Simulation summary

## Pb3HfTi2O9 in #123
DFT (PBE) results
volume: 13 Å^3/atom

## KLuAlTaO6 in P4mm
DFT (PBE) results
volume: 12 Å^3/atom

## NiGa2S4 in #12, +1.5% uniaxial strain parallel to [010]
rev-vdW-DF2 results
volume: 20 Å^3/atom

## Au6CSi2 in #189, at a pressure of 4 GPa
DFT (PBEsol) results
volume: 16 Å^3/atom

## MgCdZn2S4 in #156, P3m1 atomic arrangement with 10% mixed pairs
PET-OMat-S (machine-learned potential) results
volume: 22 Å^3/atom

## GeZr2O6 in #71
DFT (PBE) results
volume: 11 Å^3/atom

## B3Al3N5P in #156
r2SCAN meta-GGA results
volume: 10 Å^3/atom

## HfZr3O8 in I-42m
PET-MAD-S 1.6 (machine-learned potential) results
volume: 11 Å^3/atom